[DFT-r2SCAN] Sr2Ag2TeSF2 (P4mm): electrons per atom (filled shells, Ag 4d) = 9.9, band centre from the valence band top (filled shells, Ag 4d) = -3.96 eV, electrons per atom (filled shells, Te 5s) = 1.8, band centre from the valence band top (filled shells, Te 5s) = -10.82 eV, electrons per atom (filled shells, Te 5p) = 5.1, band centre from the valence band top (filled shells, Te 5p) = -2.09 eV
[DFT-r2SCAN] Ca2Ir5Si2Sn (P4/mbm, No. 127): electrons per atom (filled shells, Ir 5d) = 8.3, band centre from the Fermi level (filled shells, Ir 5d) = -2.85 eV, electrons per atom (filled shells, Sn 5s) = 1.4, band centre from the Fermi level (filled shells, Sn 5s) = -8.33 eV, electrons per atom (filled shells, Sn 5p) = 2.9, band centre from the Fermi level (filled shells, Sn 5p) = -3.94 eV
[r2SCAN+rVV10] As2Cs2GaK (Ibam, No. 72): electrons per atom (filled shells, Cs 5p) = 5.9, band centre from the valence band top (filled shells, Cs 5p) = -9.65 eV, electrons per atom (filled shells, K 3p) = 6.0, band centre from the valence band top (filled shells, K 3p) = -14.76 eV, electrons per atom (filled shells, Ga 4s) = 1.1, band centre from the valence band top (filled shells, Ga 4s) = -6.05 eV
[r2SCAN+rVV10] Cu2GeSTe3Zn (Cm, No. 8): electrons per atom (filled shells, Ge 4p) = 2.4, electrons per atom (filled shells, Te 5s) = 1.8, band centre from the Fermi level (filled shells, Te 5s) = -11.94 eV, electrons per atom (filled shells, Te 5p) = 4.6, band centre from the Fermi level (filled shells, Te 5p) = -3.45 eV, electrons per atom (filled shells, S 3p) = 4.8
[DFT-r2SCAN] Cr3P2 (Pnma, No. 62): electrons per atom (filled shells, Cr 3d) = 5.1, band centre from the Fermi level (filled shells, Cr 3d) = -2.32 eV, electrons per atom (filled shells, P 3p) = 3.8, band centre from the Fermi level (filled shells, P 3p) = -4.37 eV
[DFT-r2SCAN] As4Be2SiSn (I-4, No. 82): electrons per atom (filled shells, Sn 5s) = 1.3, band centre from the valence band top (filled shells, Sn 5s) = -7.82 eV, electrons per atom (filled shells, Sn 5p) = 2.2, electrons per atom (filled shells, Si 3p) = 2.4, electrons per atom (filled shells, As 4s) = 1.4, band centre from the valence band top (filled shells, As 4s) = -11.14 eV
[r2SCAN+U] As2FeO8Sr (C2/m, No. 12): electrons per atom (filled shells, Fe 3d) = 5.6, band centre from the valence band top (filled shells, Fe 3d) = -5.69 eV, electrons per atom (filled shells, As 4s) = 0.5, band centre from the valence band top (filled shells, As 4s) = -8.46 eV, electrons per atom (filled shells, As 4p) = 1.2, band centre from the valence band top (filled shells, As 4p) = -4.54 eV
[r2SCAN+rVV10] KPbSe2Tl (C2/m, No. 12): electrons per atom (filled shells, K 3p) = 6.0, band centre from the valence band top (filled shells, K 3p) = -14.31 eV, electrons per atom (filled shells, Tl 6s) = 1.8, band centre from the valence band top (filled shells, Tl 6s) = -5.24 eV, electrons per atom (filled shells, Tl 6p) = 1.1, electrons per atom (filled shells, Pb 6s) = 1.9
[DFT-r2SCAN] KCmO2 (R-3m, No. 166): electrons per atom (filled shells, O 2p) = 4.9, band centre from the valence band top (filled shells, O 2p) = -2.53 eV
[DFT-r2SCAN] GaHf5Ru6 (Immm, No. 71): electrons per atom (filled shells, Ga 4p) = 2.2, band centre from the Fermi level (filled shells, Ga 4p) = -3.36 eV
[DFT-r2SCAN] H6Ti5 (Immm, No. 71): electrons per atom (filled shells, Ti 3d) = 3.0, band centre from the Fermi level (filled shells, Ti 3d) = -1.88 eV, electrons per atom (filled shells, H 1s) = 1.2, band centre from the Fermi level (filled shells, H 1s) = -6.33 eV
[DFT-r2SCAN] BaCuGa6 (P4/mmm, No. 123): electrons per atom (filled shells, Ga 4p) = 2.2, band centre from the Fermi level (filled shells, Ga 4p) = -3.40 eV
[r2SCAN+rVV10] AgBr4IPb2 (C2/m, No. 12): electrons per atom (filled shells, Ag 4d) = 9.9, band centre from the valence band top (filled shells, Ag 4d) = -2.14 eV, electrons per atom (filled shells, Pb 6s) = 2.0, band centre from the valence band top (filled shells, Pb 6s) = -7.00 eV, electrons per atom (filled shells, Pb 6p) = 1.4, electrons per atom (filled shells, I 5p) = 5.3
[DFT-r2SCAN] O3SnSr (R-3, No. 148): electrons per atom (filled shells, Sn 5s) = 0.7, band centre from the valence band top (filled shells, Sn 5s) = -5.49 eV, electrons per atom (filled shells, Sn 5p) = 0.9, band centre from the valence band top (filled shells, Sn 5p) = -2.94 eV, electrons per atom (filled shells, O 2p) = 5.1, band centre from the valence band top (filled shells, O 2p) = -1.43 eV
[DFT-r2SCAN] Al2AmO8Si2 (P-3c1, No. 165): electrons per atom (filled shells, Si 3p) = 0.9, band centre from the valence band top (filled shells, Si 3p) = -8.59 eV, electrons per atom (filled shells, O 2p) = 5.2, band centre from the valence band top (filled shells, O 2p) = -7.01 eV
[DFT-r2SCAN] Ga2Ge4O14Ra3 (P321, No. 150): electrons per atom (filled shells, Ga 4s) = 0.5, band centre from the valence band top (filled shells, Ga 4s) = -5.96 eV, electrons per atom (filled shells, Ga 4p) = 0.8, band centre from the valence band top (filled shells, Ga 4p) = -3.94 eV, electrons per atom (filled shells, Ge 4s) = 0.6, band centre from the valence band top (filled shells, Ge 4s) = -8.05 eV
[DFT-r2SCAN] Ba2CeCs3O6 (C2/m, No. 12): electrons per atom (filled shells, Ce 4f) = 0.9, band centre from the Fermi level (filled shells, Ce 4f) = -0.54 eV, electrons per atom (filled shells, O 2p) = 5.1, band centre from the Fermi level (filled shells, O 2p) = -0.90 eV
[DFT-r2SCAN] GaInZn (F-43m, No. 216): electrons per atom (filled shells, Zn 3d) = 9.9, band centre from the Fermi level (filled shells, Zn 3d) = -7.92 eV, electrons per atom (filled shells, In 5s) = 1.3, band centre from the Fermi level (filled shells, In 5s) = -5.42 eV, electrons per atom (filled shells, In 5p) = 2.1, band centre from the Fermi level (filled shells, In 5p) = -3.74 eV
[r2SCAN+U] EuNpO3 (Pnma, No. 62): electrons per atom (filled shells, Eu 5d) = 0.9, band centre from the valence band top (filled shells, Eu 5d) = -5.09 eV, electrons per atom (filled shells, Eu 4f) = 6.8, band centre from the valence band top (filled shells, Eu 4f) = -0.13 eV, electrons per atom (filled shells, Np 6d) = 1.4, band centre from the valence band top (filled shells, Np 6d) = -5.68 eV
[DFT-r2SCAN] Co3W (P-6m2, No. 187): electrons per atom (filled shells, W 5d) = 5.1, band centre from the Fermi level (filled shells, W 5d) = -3.22 eV, electrons per atom (filled shells, Co 3d) = 7.8, band centre from the Fermi level (filled shells, Co 3d) = -2.52 eV
[DFT-r2SCAN] In5PtRh4 (P4/mmm, No. 123): electrons per atom (filled shells, In 5p) = 2.0, band centre from the Fermi level (filled shells, In 5p) = -4.33 eV
[DFT-r2SCAN] BRh3U (Pm-3m, No. 221): electrons per atom (filled shells, U 6d) = 2.5, band centre from the Fermi level (filled shells, U 6d) = -3.42 eV, electrons per atom (filled shells, U 5f) = 2.9, band centre from the Fermi level (filled shells, U 5f) = -0.99 eV, electrons per atom (filled shells, Rh 4d) = 8.2, band centre from the Fermi level (filled shells, Rh 4d) = -3.03 eV
[r2SCAN+rVV10] CH7N7O4 (Pc): electrons per atom (filled shells, C 2p) = 1.8, band centre from the valence band top (filled shells, C 2p) = -6.34 eV, electrons per atom (filled shells, H 1s) = 0.5, band centre from the valence band top (filled shells, H 1s) = -7.56 eV, electrons per atom (filled shells, O 2p) = 4.4, band centre from the valence band top (filled shells, O 2p) = -3.64 eV
[r2SCAN+U] HNi2O6Te (P1, No. 1): electrons per atom (filled shells, Ni 3d) = 8.1, band centre from the valence band top (filled shells, Ni 3d) = -3.05 eV, electrons per atom (filled shells, H 1s) = 0.3, band centre from the valence band top (filled shells, H 1s) = -6.82 eV, electrons per atom (filled shells, Te 5s) = 0.7, band centre from the valence band top (filled shells, Te 5s) = -9.88 eV
[r2SCAN+rVV10] AuSn4Te5 (I4/mmm): electrons per atom (filled shells, Au 5d) = 9.7, band centre from the Fermi level (filled shells, Au 5d) = -3.85 eV, electrons per atom (filled shells, Sn 5s) = 1.8, band centre from the Fermi level (filled shells, Sn 5s) = -6.47 eV, electrons per atom (filled shells, Sn 5p) = 2.0, electrons per atom (filled shells, Te 5s) = 1.8
[DFT-r2SCAN] Ca2Cu3Ga4Ru (P-4m2, No. 115): electrons per atom (filled shells, Ru 4d) = 7.6, band centre from the Fermi level (filled shells, Ru 4d) = -1.88 eV, electrons per atom (filled shells, Cu 3d) = 9.7, band centre from the Fermi level (filled shells, Cu 3d) = -3.33 eV, electrons per atom (filled shells, Ga 4s) = 1.3, band centre from the Fermi level (filled shells, Ga 4s) = -6.40 eV
[r2SCAN+rVV10] C16H32Co3N6O16S2 (P-1): electrons per atom (filled shells, N 2p) = 3.6, band centre from the valence band top (filled shells, N 2p) = -6.39 eV, electrons per atom (filled shells, H 1s) = 0.6, band centre from the valence band top (filled shells, H 1s) = -6.49 eV, electrons per atom (filled shells, Co 3d) = 7.2, band centre from the valence band top (filled shells, Co 3d) = -1.81 eV
[r2SCAN+rVV10] C8H4ClN2OTl (P2_1/c, No. 14): electrons per atom (filled shells, Tl 6s) = 1.9, band centre from the valence band top (filled shells, Tl 6s) = -3.29 eV, electrons per atom (filled shells, Tl 6p) = 0.6, band centre from the valence band top (filled shells, Tl 6p) = -3.24 eV, electrons per atom (filled shells, C 2p) = 2.6, band centre from the valence band top (filled shells, C 2p) = -4.81 eV
[DFT-r2SCAN] Er4PdGa12 (Im-3m): electrons per atom (filled shells, Er 5d) = 2.4, band centre from the Fermi level (filled shells, Er 5d) = -2.88 eV, electrons per atom (filled shells, Pd 4d) = 9.2, band centre from the Fermi level (filled shells, Pd 4d) = -4.05 eV, electrons per atom (filled shells, Ga 4s) = 1.0, band centre from the Fermi level (filled shells, Ga 4s) = -6.52 eV
[DFT-r2SCAN] AuFe4V (F-43m, No. 216): electrons per atom (filled shells, V 3d) = 3.9, band centre from the Fermi level (filled shells, V 3d) = -1.82 eV, electrons per atom (filled shells, Fe 3d) = 6.8, band centre from the Fermi level (filled shells, Fe 3d) = -2.61 eV, electrons per atom (filled shells, Au 5d) = 9.6, band centre from the Fermi level (filled shells, Au 5d) = -5.33 eV
[DFT-r2SCAN] Sc5ZnAl4 (P4/mmm): electrons per atom (filled shells, Sc 3d) = 2.0, band centre from the Fermi level (filled shells, Sc 3d) = -1.78 eV, electrons per atom (filled shells, Zn 3d) = 9.9, band centre from the Fermi level (filled shells, Zn 3d) = -7.28 eV, electrons per atom (filled shells, Al 3p) = 2.4, band centre from the Fermi level (filled shells, Al 3p) = -2.65 eV
[DFT-r2SCAN] Ca2In3Pd (P6_3/mmc, No. 194): electrons per atom (filled shells, Pd 4d) = 9.4, band centre from the Fermi level (filled shells, Pd 4d) = -2.98 eV, electrons per atom (filled shells, In 5s) = 1.2, band centre from the Fermi level (filled shells, In 5s) = -5.75 eV, electrons per atom (filled shells, In 5p) = 2.6, band centre from the Fermi level (filled shells, In 5p) = -2.60 eV